Computed values

Task: estimate the DFT (PBEsol) result for the CrAu3 (111) surface (Pm-3m, cubic) (film thickness 4.7 Å).
Answer: spin polarization near the Fermi level 60.97 % and largest single-site spin moment (m_max) 3.703 Bohr magnetons

Q: What does DFT (PBE) give for Cd3HgZnTe5 (Cm, monoclinic)?
A: The lattice constant a is 7.998 Å, the cell parameter along the b axis is 4.630 Å, the cell parameter along the c axis is 19.08 Å, the ρ_calc is 5.891 g/cm³, the average nearest-neighbor distance ⟨dNN⟩ is 2.809 Å and the average nearest-neighbor distance around Zn (CN = 4) is 2.752 Å.

Task: estimate the PET-OMAD-S (machine-learned potential) result for a S-for-Se substitution (SSe) in 1T-platinum diselenide (P-3m1, trigonal) (substitution level 1/18) (remark: doubtful: it includes the strain energy of another functional's geometry).
Answer: substitution energy 0.02 eV

Q: What does DFT (PBE) give for a sheet of WTe2 (R3m) (1 layer)?
A: The electron affinity (EA) is 3.66 eV.